Simulation summary

Within r2SCAN meta-GGA, Cl diffusion along the Σ3 (112)[1-10] symmetric tilt grain boundary in fcc Ir (remark: this method missed its lab check) is found to have a migration barrier of the pair of substitutional Cl and a vacancy on Ir sites (along [1-10]) of 2.15 eV, a migration barrier of the pair of substitutional Cl and a vacancy on Ir sites (along [11-1]) of 2.26 eV, a migration barrier of the Cl interstitial or interstitialcy (along [1-10]) of 1.11 eV and a migration barrier of the Cl interstitial or interstitialcy (along [11-1]) of 3.03 eV.